Simulation summary

| Formula | Space group | System | Functional | Result |
|---|---|---|---|---|
| C₁₅H₁₄AuCl₂NS₂ | C2/c, #15 | - | r²SCAN+rVV10 | number of electrons in occupied 2p states per N atom 2.8; VBM-referenced center of mass of the occupied N 2p partial DOS -5.08 eV; number of electrons in occupied 1s states per H atom 0.7; VBM-referenced center of mass of the occupied H 1s partial DOS -5.04 eV; number of electrons in occupied 5d states per Au atom 9.1; VBM-referenced center of mass of the occupied Au 5d partial DOS -4.00 eV |
| ZrAl3-type Pd₃Mn | - | - | r2SCAN | D(E_F) 0.77 per eV per atom |
| Cs2Cu3SnF12 | P21/c | 119Sn Mössbauer spectrum | r2SCAN | Sn Mössbauer isomer shift with respect to CaSnO₃ or SnO₂ -0.22 mm/s; nuclear quadrupole splitting of Sn -0.19 mm/s; EFG tensor eigenvalue V_zz for Sn 2.23 ×10²¹ V/m²; asymmetry parameter of the electric field gradient at Sn 0.25 |
| Sc₃O₂F₅ | Pnma, #62 | - | r2SCAN | calculated E_g^dir 5.46 eV |
| Ir₂CoSc₃ | Cmmm, #65 | - | r2SCAN | formation energy from the elements -0.9 eV/atom |
| Ga₂RuLa | Pnma, #62 | - | r2SCAN | absorptive part of the interband relative permittivity at 3 eV 18; absorptive part of the interband relative permittivity at 5 eV 8.9 |
| Cs2CrF6 | Fm-3m | - | r²SCAN+U shifted to the HSE06 gap | direct absorption edge (α = 10 μm⁻¹) 5.33 eV; absorption coefficient at 589 nm from direct transitions 0.00 per μm; ideal PCE at 0.5 μm absorber thickness (direct transitions only) 0.4 % |
| IrPr₂LiO₆ | P2₁/c, #14 | - | r2SCAN | shear modulus μ 53.9 GPa; Young's modulus 140 GPa; Poisson ratio 0.30; ρ 7.85 g/cc; inverse volume compressibility 113 GPa; A^U 0.95 |
| RuMoCaP₂ | I-4m2, #119 | - | r2SCAN | worst-axis resistivity scaling figure of merit ρ_0 × λ 57.9 ×10⁻¹⁶ Ω m² |
| IrMgTb₄ | F-43m, #216 | - | r2SCAN | Tb 5d partial density of states at the Fermi level per eV per Tb atom 0.92; Ir 5d partial density of states at the Fermi level per eV per Ir atom 0.14 |
| AuRb₂AsS₄ | P2₁/m, #11 | - | r²SCAN+rVV10 | electron effective mass along the b axis 0.24 mₑ; effective mass of electrons at an angle of 16° to [101] 0.81 mₑ; effective mass of electrons at an angle of 5° to [10−1] 1.1 mₑ |
| ScK₃Sb₂O₆ | P-3m1, #164 | - | r2SCAN | mean atomic volume 18 Å³/atom |
| V4Rh3Ir | Pmc21 | - | r2SCAN | N(E_F) including spin-orbit coupling 0.43 per eV per atom; cohesive energy with SOC 5.57 eV/atom |
| La2BiF11 | Ibam | - | r2SCAN | average Bader volume per La atom 19.0 Å3; average Bader volume per Bi atom 10.8 Å3; average Bader volume per F atom 15.6 Å3 |
| Al₅Zn₇La | Imm2, #44 | - | r2SCAN | absorptive part of the interband relative permittivity at 3 eV 15; absorptive part of the interband relative permittivity at 5 eV 4.3 |
| Mo₅Nb₆Ti | Cmmm, #65 | - | r2SCAN | absorptive part of the interband relative permittivity at 0.5 eV 139; absorptive part of the interband relative permittivity at 0.75 eV 81; absorptive part of the interband relative permittivity at 1 eV 37; absorptive part of the interband relative permittivity at 1.25 eV 27; absorptive part of the interband relative permittivity at 1.5 eV 24; absorptive part of the interband relative permittivity at 2 eV 23 |